PBEsol gives the Ba-Ni-Cu compound Ba2NiCu in R3m, No. 160 an orientationally averaged ρλ figure of merit of 15.20 10⁻¹⁶ Ω m², a ρλ figure of merit for basal-plane transport of 13.82 10⁻¹⁶ Ω m², a bulk resistivity × MFP, c direction of 18.98 10⁻¹⁶ Ω m², a Poisson's ratio (Voigt–Reuss–Hill average) of 0.327, a longitudinal acoustic velocity (polycrystalline average) of 2.349 km s⁻¹ and a transverse wave speed cT in a polycrystalline solid of 1.190 km s⁻¹.
PBEsol predicts that the Ba-Zn-Ga compound BaZnGa in P-6m2, No. 187 has an orientationally averaged ρλ figure of merit of 13.95 10⁻¹⁶ Ω m², a ρλ figure of merit for basal-plane transport of 10.85 10⁻¹⁶ Ω m², a bulk resistivity × MFP, c direction of 32.53 10⁻¹⁶ Ω m², a Poisson's ratio (Voigt–Reuss–Hill average) of 0.333, a longitudinal acoustic velocity (polycrystalline average) of 3.237 km s⁻¹ and a transverse wave speed cT in a polycrystalline solid of 1.622 km s⁻¹.
PBEsol gives SrAgO2 (strontium silver oxide) in P4/mmm, No. 123 an orientationally averaged ρλ figure of merit of 21.18 10⁻¹⁶ Ω m², a ρλ figure of merit for basal-plane transport of 14.28 10⁻¹⁶ Ω m², a bulk resistivity × MFP, c direction of 651.7 10⁻¹⁶ Ω m², a Poisson's ratio (Voigt–Reuss–Hill average) of 0.287, a longitudinal acoustic velocity (polycrystalline average) of 5.208 km s⁻¹ and a transverse wave speed cT in a polycrystalline solid of 2.848 km s⁻¹.
PBEsol predicts that the Mg-Sc-Cu compound MgScCu in Cmcm, No. 63 has an orientationally averaged ρλ figure of merit of 11.14 10⁻¹⁶ Ω m², a ρλ figure of merit for basal-plane transport of 13.14 10⁻¹⁶ Ω m², a bulk resistivity × MFP, c direction of 8.549 10⁻¹⁶ Ω m², a Poisson's ratio (Voigt–Reuss–Hill average) of 0.339, a longitudinal acoustic velocity (polycrystalline average) of 5.141 km s⁻¹ and a transverse wave speed cT in a polycrystalline solid of 2.537 km s⁻¹.